Computed values

- NH3 on the Ge(100)-(2×1):H surface, one H on every dimer atom, coverage 0.78 per nm², intact: r2SCAN+rVV10 shortest nonbonded distance from adsorbate N to surface Ge 3.42 Å, largest change in N-H bond length on adsorption 0.001 Å